Compound  Space group  Theory  Compression modulus [GPa]  measured
ZnHfSc₂N  No. 123  PET-OMat-S (machine-learned potential)  119  -
KGeP  No. 160  PBEsol  39  -
Y₄Te₃S₄  No. 12  PET-MAD-S 1.6 (machine-learned potential)  53  -
ReTa₅  No. 123  SevenNet-l3i5 (machine-learned potential)  219  -
MgZn2CdTe2Se2  Pm  PBEsol  48  -
NbCu3  I4/mmm  LDA  201  -
Ge₂SnTe₃S  No. 8  r²SCAN  24  -
AgAuSn  F-43m  SevenNet-0 (machine-learned potential)  67  -
Ni₂V₂CaBaSb₄  No. 21  PET-OMat-S (machine-learned potential)  51  -
GaVO₄ (gallium orthovanadate)  No. 63  LDA  109  -
AgAl₂BaGe  No. 107  PBEsol  63  -
Ca₂TeI₂  No. 166  optB88-vdW  19  -
NbSi₄C₅  No. 82  GFN1-xTB (tight binding)  182  -
ZnAuGe  No. 216  HSE06  92  -
AlIr₂Mo  No. 123  r²SCAN  291  -
In3Ga2AlAs6  P3m1  PBEsol  61  -
AlN  F-43m  PBEsol  202  AlN (wurtzite, P63mc): bulk modulus = 220 GPa
CaCu₂SiS₃Se  No. 8  PBEsol  67  -
GaInLi₂Te₄  No. 82  MACE-MPA-0 (machine-learned potential)  26  -
GaNiLa₂  No. 160  PBEsol  35  -
Al₂CO (aluminium monoxycarbide)  No. 115  PBEsol  156  -
Ga₂CaSiPN₃  No. 8  SevenNet-0 (machine-learned potential)  88  -
Ag2TeI6  R-3  PET-OMat-S+D3(BJ) (machine-learned potential)  18  -
SnZrVSe₆  No. 146  rVV10  34  -